Cd4Se3Te [R3m] was studied in BEEF-vdW, where its formation energy per atom equals -0.57 eV atom⁻¹.

Within GGA-PBEsol, AuBaLaO4 [I4mm] is found to have a formation energy per atom of -1.96 eV atom⁻¹.

Cd3PbTe4 [Pmm2] was studied in r²SCAN+rVV10, where its formation energy per atom equals -0.41 eV atom⁻¹.

Within HSE, Cd5PbSSe5 [R3] is found to have a formation energy per atom of -0.68 eV atom⁻¹.